First-principles data

1. rhombohedral CaZnGe2O6 (R3): r²SCAN formation energy per atom -2.1 eV/atom
2. tetragonal La2O2Te (I4/mmm): r2SCAN+rVV10 magnetic moment 0.0 μB/atom
3. orthorhombic Li2RhIr (Pnma): r2SCAN+rVV10 theoretical density 9.85 g cm⁻³, total DOS at the Fermi energy 0.611 per eV per atom
4. K4Sr2Sb2O (I4/mmm): r²SCAN formation energy per atom -1.2 eV/atom
5. NiAs-type MnSe: r²SCAN theoretical density 5.63 g cm⁻³, decomposition energy ΔE_d (compound minus competing phases) 14 meV per atom, cohesive energy per atom 3.80 eV/atom; vs lab value: MnSe (Fm-3m): density 5.45 g/cm³, cohesive energy 680 kJ/mol, or 3.52 eV per atom (heats of formation)
6. Zr2CBr2 MXene: r2SCAN+rVV10 average volume per atom 20 Å³ per atom
7. trigonal BiI3 (P-31m): r2SCAN+rVV10 magnetic moment 0.0 μB/atom
8. tetragonal ZnPt(CN)4 (P42/mcm): r2SCAN+rVV10 magnetic moment 0.0 μB/atom
9. Föppl-structure Li2O2: r²SCAN static ε_r 9
10. KTaO3 (Pm-3m): a symmetry test for piezoelectricity abs(d_33) 0.0 pC/N, maximum thickness-extensional electromechanical coupling k_t² 0.0 %, maximum longitudinal piezoelectric strain coefficient 0.0 pC/N, largest e_33 over all crystal orientations 0.00 C/m², maximum effective transverse piezoelectric coefficient e31,f 0.00 C/m², maximum longitudinal piezoelectric voltage coefficient 0 mV m/N
11. trigonal CaZnI (P-3m1): r2SCAN+rVV10, for the best-conducting or the mean polarisation E_pl of the lowest plasmon mode (best-conducting or average polarization) 2.70 eV
12. cubic Ba3PCl3 (Pm-3m): r²SCAN minimum direct band gap in r2SCAN (starting point of the model) 1.20 eV
13. CaAg2Al3 (P6/mmm): r²SCAN flat-surface solar absorptance 37 %, −Re(ε)/Im(ε) at a wavelength of 300 nm 0.79, spectral reflectance at 300 nm 58 %, luminous transmittance in daylight (10 nm film) 24 %, polarization contrast in reflectance at 300 nm 1 points, ratio of the second-largest to the largest principal plasma energy 0.98
14. tetragonal Y2MgZrSb2 (P-4m2): r²SCAN theoretical density 5.87 g cm⁻³, cohesive energy per atom 4.32 eV/atom, total DOS at the Fermi energy 0.415 per eV per atom
15. monoclinic Hf(CN2)2 (P2/c): r2SCAN+rVV10 formation energy per atom -0.6 eV/atom
16. orthorhombic NbVB2 (Amm2): phonons alone in r2SCAN, at 300 K electron λ_mfp (300 K, r2SCAN) 13.2 nm